Calculated properties

Task: estimate the DFT-r2SCAN result for an O atom (bonded to 1 Ga and 2 Zn; 3.83 Å from the defect) at interstitial H (charge -1; as a hydroxyl; nearest metals Zn at 2.4 Å, Zn at 2.4 Å, Ga at 2.7 Å, In at 3.0 Å and Zn at 3.4 Å) in underdense amorphous InGaZnO4 of density 5.24 g/cm³ (remark: not checked against measurements; a learned potential made the glass; metals trap two of the electrons, and in HSE06 such forms are almost never as stable as charge +1; includes a lasting rearrangement of the glass; without the cell's charged background, about 0.2 eV higher per unit of positive charge; with the core hole its sign may differ).
Answer: initial-state oxygen 1s core-electron binding energy minus its mean value in the film without defects -0.41 eV and initial-state chemical shift of the O 1s XPS binding energy from the same atom's defect-free value -0.10 eV

Task: estimate the DFT-r2SCAN result for SrAu2Si2 (I4/mmm) (DFT-r2SCAN optimised crystal structure).
Answer: ballistic-limit conductance per cross-sectional area, current crossing the (001) plane 0.579 ×10¹⁵ S/m², ballistic-limit conductance per cross-sectional area, current crossing the (100) plane 0.510 ×10¹⁵ S/m², ballistic-limit conductance per cross-sectional area, current crossing the (110) plane 0.490 ×10¹⁵ S/m², ballistic-limit conductance per cross-sectional area, current crossing the (101) plane 0.516 ×10¹⁵ S/m² and ballistic-limit conductance per cross-sectional area, current crossing the (111) plane 0.497 ×10¹⁵ S/m²

Q: What does r2SCAN+rVV10 give for ZB Al0.67Sc0.33N:Ti,C (4.17% of cations replaced by Ti, 4.17% of anions by C) (zero pressure, one Al30Sc16Ti2C2N46 SQS) (remark: not checked against measurements)?
A: The cell length a is 4.548 Å.

Q: What does r2SCAN+rVV10 give for wurtzite Al0.67Sc0.33N with 8.33% Y on the cation sublattice ((0001) film, -1% biaxial strain, one Al28Sc16Y4N48 SQS)?
A: The mean q_B(Al) is 2.49 e, the mean q_B(Sc) is 1.87 e, the mean q_B(Y) is 1.95 e and the mean q_B(N) is -2.24 e.

Q: What does PBE0-D3(BJ)/SMD//B3LYP-D4 give for the aqueous cleavage of the Si-C bond of Si(CH3)2(OH)-CH3 (a cluster model of a low-k organosilicate) by F⁻ (3 further explicit waters, etchant at 1 mol/L, direct path with no adduct) (remark: this method missed its lab check)?
A: The Gibbs free energy barrier at 25 °C (largest rise from the reactants or any preceding minimum) is 172.8 kJ mol⁻¹ and the log10(k_Eyring/s⁻¹) per bond at 25 °C with 1 mol/L etchant is -17.5.

Q: What does r2SCAN ΔSCF on HSE06 geometries give for an O atom (bonded to 2 Si at 1.61 to 1.67 Å with an angle of 137°; 2.8 Å from the defect's centre; 0.7 Å into the amorphous SiO2 from the interface) at interstitial H (charge -1; 3.3 Å into the amorphous SiO2 from the interface) in a stack of SiO2 on Si0.75Ge0.25(001) strained to Si (remark: atoms' shifts narrowly missed their lab check; one small model of the interface; the alloy is an ordered stand-in; a bond of the stack has broken)?
A: The O 1s binding energy shift with respect to the same atom without the defect is -0.48 eV.

Task: estimate the DFT-r2SCAN result for the 180° domain wall on (11-20) in wurtzite CdS (the armchair inversion boundary, at +3% biaxial strain across the polar axis) (remark: not checked against measurements).
Answer: wall energy 91.7 mJ/m², Peierls barrier of the domain wall per unit area 67.9 mJ/m² and polarization jump across the domain wall 93.6 μC cm⁻²

Task: estimate the r2SCAN+rVV10 result for the etch step (*Si)2(*SiCl)SiCl + NH3(g) → (*Si)2(*SiCl)Si(NH2) + HCl(g) (NH3 replacing Cl) on Si(100)-(2×1), with one Cl on each dimer atom (1.18 nm² cell).
Answer: zero-point contribution to the adsorption energy of the reactant 0.08 eV and zero-point vibrational energy (ZPVE) correction to the reaction energy, with reactants and products at infinite separation -0.09 eV

Task: estimate the DFT-r2SCAN result for an O atom (bonded to 2 In, 1 Ga and 1 Zn at 1.95 to 2.35 Å) in amorphous In-Ga-Zn oxide (In:Ga:Zn = 3:1:1) (defect-free, quenched sample 2) (remark: such values missed their lab check; a learned potential made the glass; the sign means little, as η is near 1).
Answer: ¹⁷O quadrupolar coupling constant C_Q -1.95 MHz and asymmetry η_Q of the quadrupole coupling tensor 0.99

Task: estimate the harmonic transition-state theory on RPBE//rev-vdW-DF2 result for the surface reaction Mo(NH2)(HF)F5(ads) → Mo(NH2)F5(ads) + HF(ads) on Mo/N-terminated β-Mo2N(001).
Answer: 200 °C forward rate constant, log10(k/s⁻¹) 11.8, 300 °C forward rate constant, log10(k/s⁻¹) 12.0, 400 °C forward rate constant, log10(k/s⁻¹) 12.2 and log10 of the reverse rate constant in s⁻¹ at 300 °C, per site at unit coverages 11.0

Task: estimate the optB88-vdW//r2SCAN+rVV10 result for MoCl5 adsorbed on a full inhibitor layer of (dimethylamino)trimethylsilane (bound by SiMe3(NMe2) → SiC5H14N* + ½ H2; 1.8 per nm²) on Pt(111) (clean surface) (A = 1.67 nm² per cell) (remark: not checked against measurements; its electronic state is in doubt; the inhibitors move aside, over an unknown barrier).
Answer: non-dissociative adsorption energy (negative if bound) -1.63 eV

Task: estimate the r2SCAN+rVV10 result for GeCl4 adsorbed on bare anatase TiO2(101) (coverage 0.86 per nm², intact) (remark: at best metastable, as a reacted form is lower in r2SCAN+rVV10).
Answer: slab deformation energy 0.03 eV, adsorbate preparation energy 0.02 eV, interaction term of the adsorption energy, with adsorbate and surface in their deformed geometries -0.76 eV, non-local dispersion part of the adsorption energy -0.39 eV, ZPE change on adsorption 0.02 eV and highest adsorbate harmonic frequency 463 cm⁻¹

Task: estimate the PBEsol + Landauer transport result for Ni at the Σ3 (111)[1-10] symmetric tilt grain boundary in bcc W (interstitial, 2.87 solute atoms per nm²) (remark: the same calculation in r2SCAN missed its lab check on pure metals' clean boundaries; may not be converged).
Answer: additional specific resistance due to the solute -0.42 fΩ m², resistance-area product 0.990 fΩ m², 1 − T̄ (T̄ = mean electron transmission probability) 47.9 % and area-normalized Landauer conductance 0.4841 ×10¹⁵ S/m²

Task: estimate the PBEsol on HSE06 geometries result for substitutional C on the Al site in AlN (charge 0, spin 1/2, about Cs symmetry, nucleus: C with 3 N at 1.48 to 1.49 Å, part of the defect and with the most spin).
Answer: carbon-13 contact hyperfine coupling 74.9 MHz, ¹³C anisotropic hyperfine parameter b (A∥ = a + 2b) 66.0 MHz and site spin magnetisation (Voronoi-cell integration) 0.558 electrons

Q: What does DFT-r2SCAN give for wurtzite Al0.67Sc0.33N with 4.17% Hf on the cation sublattice and 4.17% C on the anion sublattice (zero pressure, one Al30Sc16Hf2C2N46 SQS) (remark: the same calculation in r2SCAN+rVV10 missed its lab check)?
A: The ε_∞,⊥ is 5.21 and the ε∞ (E ∥ c) is 5.55.

Q: What does ωB97M-V/SMD//B3LYP-D4 with no outer waters give for [MnCl3(H2O)3] (solvent: water) (spin quintet, in an octahedral ligand field)?
A: The orbital energy of the HOMO is -9.973 eV, the energy of the lowest unoccupied molecular orbital (which may be diffuse) is -2.328 eV, the solvation energy ΔE_solv in implicit solvent is -132.1 kJ mol⁻¹ and the net dipole moment is 12.80 D.

Q: What does transition-state theory on r2SCAN+rVV10 give for a single adatom of Mo on Cu(100) with one quarter of its top-layer sites taken by Ge (remark: not checked against measurements; the adatom is metastable, as it's lower once it enters or rearranges the surface; the added element's arrangement is assumed)?
A: The hop frequency per pathway in the easiest direction at 25 °C is 27000 s⁻¹, the hop frequency per pathway in the easiest direction at 100 °C is 1.1e+06 s⁻¹, the hop frequency per pathway in the easiest direction at 250 °C is 7.9e+07 s⁻¹ and the hop frequency per pathway in the easiest direction at 400 °C is 8.4e+08 s⁻¹.

Task: estimate the r2SCAN on HSE06 geometries result for interstitial N in GaN (charge +1, spin 1, about Cs symmetry, nucleus: Ga with 4 N at 1.92 to 1.95 Å, 4.56 Å from the atom with the most spin, mean of 2 alike).
Answer: C_Q(⁶⁹Ga) -7.02 MHz and site spin magnetisation (Voronoi-cell integration) 0.004 electrons

Task: estimate the DFT-r2SCAN result for missing O atom with N added, near the boundary of amorphous Al2O3 on amorphous In3GaZn2O8 (depth in a-In3GaZn2O8 = 0.6 Å, relative to interface 2) (remark: one site in one model; a lower structure may be missing; includes a wider rearrangement of the stack; not checked against measurements).
Answer: defect passivation energy, N2 molecule reference, mid-gap Fermi level of amorphous In3GaZn2O8 (negative = energy released) 1.52 eV and reaction energy of passivation by NH3 with release of 3/2 H2, Fermi level at midgap of amorphous In3GaZn2O8 (negative = exothermic) 2.51 eV

Task: estimate the PBEsol + defect scattering theory result for O in an interstitial position in NbSi2 (P6_222) (remark: not checked against measurements).
Answer: direction-averaged residual resistivity per atomic percent in the dilute limit 37.9 μΩ cm per at.%

Task: estimate the DFT-r2SCAN result for Ga2O3 (C2/m) (isostructural with β-Ga2O3, a > c > b, 104° between a and c, [10-1] tensile strain under uniaxial stress conditions).
Answer: elastic strain energy per atom under a tensile strain of 1% 0.6 meV/atom, elastic strain energy per atom under a tensile strain of 2.5% 4.1 meV/atom, elastic strain energy per atom under a tensile strain of 5% 15.9 meV/atom, elastic strain energy per atom under a tensile strain of 7.5% 34.2 meV/atom and elastic strain energy per atom under a tensile strain of 8.8% 45.4 meV/atom

Task: estimate the ωB97M(2) with measured sublimation enthalpies and rev-vdW-DF2's formation energy of the solid result for the reaction TaBr5(g) + 9/2 SiH4(g) → TaSi2(s) + 5/2 SiBr2(g) + 9 H2(g) (remark: the same calculation in ωB97M-V missed its lab check).
Answer: heat of reaction at 298 K (ΔH) 1.90 eV

Q: What does DD-r2SCAN give for substitutional Bi on the Si site in β-Si3N4 (P6_3/m) (μ_tot(q = 0) = 1 μB, μ_tot(q = -1) = 0 μB, q = 0 in a metastable atomic configuration) (remark: it has rearranged away from the named sites; one charge is never the lowest (negative U); such values missed their lab check)?
A: The photoluminescence linewidth at 0 K for recombination of a conduction-band electron with the defect in charge state 0 is 0.68 eV and the free-to-bound emission linewidth at 0 K (hole capture in charge state -1) is 0.65 eV.

Task: estimate the HSE06 + Boltzmann transport with a constant relaxation time result for C15 Al2Sc (Fd-3m) (DFT-r2SCAN optimised crystal structure) (remark: the same calculation in r2SCAN missed its lab check on Hall coefficients for a constant mean free path).
Answer: ordinary Hall effect (OHE) coefficient at 295 K (weak field, negative for electrons) 4.00 ×10⁻¹⁰ m³/C